Simulation summary

Q: What does HSE06 give for the Cr$_\text{Al}$ defect in wurtzite aluminum nitride (neutral, 3 unpaired electrons) (remark: from a small supercell, whose images affect the defect strongly; the force constants are rough)?
A: The stretching force constant between Cr and N (the 2 nearest N) is 9.3 eV/Å², the stretching force constant between Cr and N (the 3rd nearest N) is 8.7 eV/Å² and the stretching force constant between Cr and N (the 4th nearest N) is 6.1 eV/Å².